Calculated properties

1. chalcopyrite ZnGeAs2 [I-42d], -3% uniaxial strain along [100]: DFT (LDA) E(ε) − E(0) 4.741 meV/atom, axial stress under uniaxial loading (tensile positive) -2.247 GPa
2. SiO2 [P6322], +0.8% uniaxial strain along [0001]: AM05 E(ε) − E(0) 0.653 meV/atom, axial stress under uniaxial loading (tensile positive) 1.722 GPa
3. Ca4Zr3O10 [I4/mmm]: DFT (r2SCAN) ΔE$_{f}$ -3.37 eV/atom
4. tetragonal Co$_{4}$NiPdY$_{6}$ [I4/mmm, #139]: DFT (r2SCAN) mean atomic volume 19.8 A^3/atom
5. tetragonal Ag$_{2}$RhZr [I4/mmm, #139]: SevenNet-l3i5 (machine-learned potential) mean atomic volume 17.8 A^3/atom
6. cubic OScY$_{3}$ [Pm$\bar{3}$m, #221]: hybrid DFT (HSE06) (remark: doubtful: it includes the strain energy of another functional's geometry) ΔE$_{f}$ -1.14 eV/atom
7. marcasite-type ruthenium dinitride, at a pressure of 9 GPa: DFT (PBEsol) longest Ru–neighbour distance in the first coordination sphere 2.064 Å, volume change -2.562 %
8. tetragonal Cs4Sr4P2BiAs [I4mm, #107]: DFT (r2SCAN) average ε$_{∞}$ 5.531, orientationally averaged refractive index in the long-wavelength limit 2.352
9. hexagonal Al$_{3}$Au$_{2}$CuY$_{3}$ [P$\bar{6}$2m, #189]: TM DOS near E$_{F}$ (about ±0.2 eV) 0.459 states/eV per atom
10. CaAuAs [P63mc]: DFT (PBEsol) mean atomic volume 21.7 A^3/atom
11. ZrTa2W3 [P4/mmm]: hybrid DFT (HSE06) computed band gap E$_{g}$ 0.00 eV
12. tetragonal CuTiZr$_{2}$ [P4/mmm, #123], +2% equibiaxial strain in (100): hybrid DFT (HSE06) computed band gap E$_{g}$ 0.00 eV